Q: What does r2SCAN+rVV10 give for an isolated slab with 8 metal-atom layers built from bulk ferroelectric Pca21 HfO₂ in the (101) orientation (polar axis c, at +1.5% biaxial strain, bare) (remark: this method missed its lab check; it may have no barrier to the lower form; only metastable)?
A: The expansion (+) or contraction (−) of the 1–2 cation layer spacing relative to bulk (numbering starts at the face the polarization points toward) is -28.3 %, the expansion (+) or contraction (−) of the 2–3 cation layer spacing relative to bulk (numbering starts at the face the polarization points toward) is 15.4 %, the expansion (+) or contraction (−) of the 3–4 cation layer spacing relative to bulk (numbering starts at the face the polarization points toward) is -7.7 %, the expansion (+) or contraction (−) of the 4–5 cation layer spacing relative to bulk (numbering starts at the face the polarization points toward) is 1.8 %, the expansion (+) or contraction (−) of the 5–6 cation layer spacing relative to bulk (numbering starts at the face the polarization points toward) is 1.6 % and the expansion (+) or contraction (−) of the 6–7 cation layer spacing relative to bulk (numbering starts at the face the polarization points toward) is 7.4 %.